First-principles data

| crystal | space group | functional | result |
|---|---|---|---|
| GdRu₄Si₄ | P4/nmm, #129 | GGA-PBE | theoretical band gap 0.00 eV |
| ScCrHfO₅ | Cmc2₁, #36 | GGA-PBE | theoretical least direct gap 1.00 eV |